Computed values

DFT-r2SCAN predicts that Si2P2S in No. 136 has a ρ of 2.12 g/cm^3, an energy above the convex hull of competing phases of 57 meV atom⁻¹ and an atomization energy per atom of 4.10 eV per atom. r2SCAN+rVV10 predicts that delta′-Al3Li in No. 221 has a ρ of 2.29 g/cm^3, an energy above the convex hull of competing phases of 14 meV atom⁻¹, an atomization energy per atom of 3.29 eV per atom and a Fermi-level density of states of 0.30 per eV per atom. DFT-r2SCAN gives NiDy2Si2 in No. 71 a ρ of 7.77 g/cm^3, an energy above the convex hull of competing phases of 65 meV atom⁻¹ and a Fermi-level density of states of 0.53 per eV per atom. DFT-r2SCAN predicts that AlWTiB6 in No. 160 has a ρ of 7.05 g/cm^3, an energy above the convex hull of competing phases of 56 meV atom⁻¹, an atomization energy per atom of 6.38 eV per atom and a Fermi-level density of states of 0.26 per eV per atom. DFT-r2SCAN gives UMg2Ru2 in I4/mmm a ρ of 8.95 g/cm^3, an energy above the convex hull of competing phases of 59 meV atom⁻¹, an atomization energy per atom of 4.50 eV per atom and a Fermi-level density of states of 0.63 per eV per atom. DFT-r2SCAN predicts that MoAs2 in C2/m has a ρ of 8.02 g/cm^3, an energy above the convex hull of competing phases of -18 meV atom⁻¹, an atomization energy per atom of 4.06 eV per atom and a Fermi-level density of states of 0.32 per eV per atom. DFT-PBE gives WTa in No. 129 a ρ of 17.75 g/cm^3, an energy above the convex hull of competing phases of -16 meV atom⁻¹, an atomization energy per atom of 8.34 eV per atom and a Fermi-level density of states of 0.62 per eV per atom. r2SCAN+rVV10 gives VCu3O4 in No. 121 a ρ of 5.59 g/cm^3, an energy above the convex hull of competing phases of 64 meV atom⁻¹ and an atomization energy per atom of 4.95 eV per atom.